Calculated properties

crystal; symmetry; case; method; remark; result
GeBiTe2; R-3m; -; PBEsol; -; density of states within about 0.4 eV of the Fermi level 0.503 states/eV per atom
TiTaAl6; P4/mmm; -; LAK; -; density of states within about 0.4 eV of the Fermi level 0.281 states/eV per atom
alpha-PbO2-type SnO2; Pbcn; neutral Sn(i), 48-atom cell; r²SCAN; doubtful: a label or description may not fit the structure that was computed; largest shift of a host atom 1.926 Å
cubic YSn3; -; -; LDA; -; density of states within about 0.4 eV of the Fermi level 0.463 states/eV per atom
Fe2CoO3; -; (001) slab, about 13 Å thick, with Ni for the outermost Fe; PBEsol; -; "mean distance to the nearest neighbour 2.056 Å; height between the outermost atoms 10.48 Å; distance from a replaced site to the nearest atom of the rest of the film 2.026 Å"
Na3Bi; Fm-3m; Sb substituting for Bi, 1 in 8; PBEsol; -; "lattice constant a 7.583 Å; mean distance from the doped site to its 8 nearest neighbours 3.250 Å; change in volume per atom -0.653 %"
Li2MgC2O6; R-3; -; PBE; -; highest zone-centre vibration of the computed cell 1404 cm⁻¹
ordered Al0.25Ga0.75P; P-43m; neutral Vac(P), 32-atom cell; PBE; doubtful; "net spin moment of the cell 0.326 μB; largest spin moment on one atom 0.023 μB"
HfSSe; P3m1; 2D sheet, 1 layer; PBE; doubtful; electron affinity 5.2 eV
PdPb2; I4/mcm; (101) surface, 9.1 Å film; PET-MAD-S 1.6 (machine-learned potential); -; surface energy 0.6 J/m²
L10 PdNi; -; (110) surface, 11.3 Å film; PBEsol; -; work function 5.1 eV
CoNiSi4; R-3m; -; PBE; -; density of states within about 0.2 eV of the Fermi level 0.175 states/eV per atom
Ti3Ag; Imm2; -; PET-MAD-S 1.6 (machine-learned potential); -; energy of formation 0.1 eV per atom
rhombohedral GaF3; -; vanadium-for-gallium substitution, 1 in 8; PBE+U; -; "net spin moment of the cell 2 μB; largest spin moment on one atom 1.889 μB"
Ba4Sc2TaNbO12; I4/mmm; -; LDA; -; energy of formation -3.5 eV per atom
In2AlPAs2; P3m1; -; PBE; -; "hole mass (harmonic mean over directions) 0.085 m_e; shear modulus (Hill average) 31.86 GPa; Young's modulus (Hill average) 80.92 GPa; elastic constant C11 106.8 GPa; elastic constant C12 37.34 GPa"